yttrium at the coincidence interface joining the (111) face of copper to the tantalum-terminated (0001) face of trigonal Ta2N, substituting at the most open Cu lattice site, areal density one solute per 0.72 nm², 13:9 cell matching, rotation angle 13.9°, Ta2N in-plane strains of -1.2% and -1.2%; r²SCAN (remark: not checked against measurements; an idealized interface, with no sites tried inside the Ta2N); segregation energy from a substitutional site in bulk Cu (negative if bound): 0.24 eV
Pb at the Cu(111)/TiN(111) coincidence interface with N-terminated TiN, one impurity atom per 0.66 nm², near-coincidence match of 4:3 surface cells, in-plane rotation 30°, misfit accommodated by straining TiN -2.4% and -2.4%; r²SCAN (remark: not checked against measurements; an idealized interface, with no sites tried inside the TiN); segregation energy from a substitutional site in bulk Cu (negative if bound) (most stable site): 0.12 eV
Rh at the Cu Σ3 (111)[1-10] symmetric tilt GB (fcc), solute in place of a boundary-plane Cu atom, 1 per 0.66 nm²; r²SCAN (remark: this method missed its lab check); segregation energy from a substitutional site in bulk Cu (negative if bound): 0.04 eV
interfacial Nb in the Cu(111)/Ta-TaN(0001) coincidence interface (Ta-terminated TaN, WC structure type), most compressed Cu site, solute density 1/0.66 nm⁻², coincidence cell 4:3, twist 30°, ε(TaN) = -0.6%, -0.6%; r²SCAN (remark: not checked against measurements; an idealized interface, with no sites tried inside the TaN); segregation energy from a substitutional site in bulk Cu (negative if bound): -0.24 eV
magnesium at the coherent interface between copper (111) and bilayer hexagonal BN, one impurity atom per 0.66 nm², near-coincidence match of 1:1 surface cells, in-plane rotation 0°, misfit accommodated by straining BN 0.7% and 0.7%; r2SCAN+rVV10 (remark: not checked against measurements; an idealized interface, with no sites tried inside the BN); segregation energy from a substitutional site in bulk Cu (negative if bound) (most stable site): -0.53 eV
F impurity at the coincidence interface of (111)-oriented Cu and (0001)-oriented Ti, one solute atom per 0.66 nm², with Ti strained -0.6% and -0.6% to fit a 4:3 surface-cell match at 30° rotation; r²SCAN (remark: not checked against measurements; an idealized interface, with no sites tried inside the Ti); segregation energy from a substitutional site in bulk Cu (negative if bound) (most stable site): -2.42 eV
Ru at the Cu/α-Al2O3 coincidence phase boundary, (111) plane of Cu against the O-terminated (0001) plane of α-Al2O3, solute on an Cu site, 2.8 Å from the interface, 0.72 nm²/solute, 13:4 matched surface cells, rotated 13.9°, Al2O3 strained by -4.2%/-4.2%; r²SCAN (remark: not checked against measurements; an idealized interface, with no sites tried inside the Al2O3; the host has moments that may be an artifact); segregation energy from a substitutional site in bulk Cu (negative if bound): 0.07 eV